{"compound": "CoIn", "space_group": "P6/mmm, no. 191", "system": "Mg-on-In substitution (site 2 of 2), on 1 of 18 sublattice sites", "method": "GGA-PBEsol", "energy of substitution [eV]": 0.18}
{"compound": "Ag2Al", "space_group": "P4/nmm, no. 129", "system": "Cu-on-Ag substitution (next to 12 Ag), on 1 of 16 sublattice sites", "method": "HSE", "energy of substitution [eV]": 0.28}
{"compound": "In3Ga5P2As6", "space_group": "P1", "system": "Mg substituting for In (site 3 of 3), 1 in 6", "method": "r²SCAN+D3(BJ)-ATM", "remark": "doubtful", "energy of substitution [eV]": 0.05}
{"compound": "hexagonal NbB2", "system": "Re-on-Nb substitution, on 1 of 8 sublattice sites", "method": "GGA-PBEsol", "energy of substitution [eV]": 2.89}
{"compound": "SrAl2P2", "space_group": "P6_3/mmc, no. 194", "system": "Si-on-Al substitution, on 1 of 12 sublattice sites", "method": "GGA-PBEsol", "energy of substitution [eV]": 1.02}
{"compound": "Ba2SrIn", "space_group": "P4mm, no. 99", "system": "Cs-on-Ba substitution (12-fold site), on 1 of 16 sublattice sites", "method": "r²SCAN", "energy of substitution [eV]": 0.44}
{"compound": "MgZrRhAl", "space_group": "F-43m", "system": "Hg substituting for Al, 1 in 8", "method": "SevenNet-0 (machine-learned potential)", "energy of substitution [eV]": 0.99}
{"compound": "MoN", "space_group": "P31c, no. 159", "system": "Hf-on-Mo substitution (site 1 of 2), on 1 of 24 sublattice sites", "method": "GGA-PBEsol", "remark": "doubtful: a reported test of magnetic order or of stability may not show what is said of it", "energy of substitution [eV]": -1.82}
{"compound": "Sr2CaAg2Al7", "space_group": "C2/m", "system": "Cd substituting for Al (6-fold site), 1 in 21", "method": "HSE", "energy of substitution [eV]": 0.22}
{"compound": "Fe5Al8", "space_group": "I-43m", "system": "Au substituting for Al (12-fold site), 1 in 16", "method": "WC", "remark": "doubtful: it includes the strain energy of another functional's geometry", "energy of substitution [eV]": 0.41}
{"compound": "LaCu2Sb2", "space_group": "Cmme, no. 67", "system": "Pb-on-Sb substitution (5-fold site), on 1 of 12 sublattice sites", "method": "r²SCAN", "remark": "doubtful", "energy of substitution [eV]": 0.72}
{"compound": "Ga5P3Se3", "space_group": "Pm, no. 6", "system": "As-on-Se substitution (2-fold site), on 1 of 9 sublattice sites", "method": "HSE", "energy of substitution [eV]": 1.75}
{"compound": "PbFCl-type CaHCl", "space_group": "P4/nmm, no. 129", "system": "Se-on-Cl substitution, on 1 of 16 sublattice sites", "method": "HSE", "energy of substitution [eV]": 2.95}
{"compound": "In6AlSb7", "space_group": "I-4m2, no. 119", "system": "Ge-on-In substitution (site 1 of 3), on 1 of 12 sublattice sites", "method": "HSE", "remark": "doubtful: it includes the strain energy of another functional's geometry", "energy of substitution [eV]": 1.31}
{"compound": "NbS", "space_group": "P-3m1, no. 164", "system": "B-on-S substitution, on 1 of 18 sublattice sites", "method": "GGA-PBEsol", "remark": "doubtful", "energy of substitution [eV]": 1.30}
{"compound": "La4SnSe3", "space_group": "I4/mmm, no. 139", "system": "In-on-Sn substitution, on 1 of 4 sublattice sites", "method": "GGA-PBEsol", "energy of substitution [eV]": 0.87}
{"compound": "InGa4Al3P8", "space_group": "P-42m, no. 111", "system": "Sb-on-P substitution (next to 1 Al, 2 Ga and 1 In), on 1 of 16 sublattice sites", "method": "HSE", "remark": "doubtful: it includes the strain energy of another functional's geometry", "energy of substitution [eV]": 1.11}
{"compound": "wurtzite InAs", "space_group": "P63mc", "system": "Li substituting for In, 1 in 18", "method": "r²SCAN", "energy of substitution [eV]": 1.18}
{"compound": "LaMnIn5", "space_group": "P4/mmm, no. 123", "system": "Cd-on-In substitution (12-fold site), on 1 of 20 sublattice sites", "method": "WC", "remark": "doubtful: it includes the strain energy of another functional's geometry", "energy of substitution [eV]": 0.15}
{"compound": "Ba3SrAs", "space_group": "R-3m, no. 166", "system": "K-on-Ba substitution, on 1 of 21 sublattice sites", "method": "r²SCAN", "energy of substitution [eV]": 0.79}
{"compound": "Hf2TaS4Se2", "space_group": "P-1, no. 2", "system": "Cl-on-Se substitution, on 1 of 8 sublattice sites", "method": "rev-vdW-DF2", "remark": "doubtful: it includes the strain energy of another functional's geometry", "energy of substitution [eV]": -1.05}
{"compound": "Pt2NiGa", "space_group": "P4/mmm, no. 123", "system": "Zn-on-Pt substitution, on 1 of 16 sublattice sites", "method": "GGA-PBEsol", "energy of substitution [eV]": -0.15}
{"compound": "Sc10Ge4N3", "space_group": "I4/mmm, no. 139", "system": "C-on-N substitution (site 1 of 2), on 1 of 6 sublattice sites", "method": "GGA-PBEsol", "energy of substitution [eV]": 2.37}
{"compound": "Be2ZnSe3", "space_group": "Cc, no. 9", "system": "S-on-Se substitution (site 1 of 3), on 1 of 18 sublattice sites", "method": "r²SCAN", "energy of substitution [eV]": -0.42}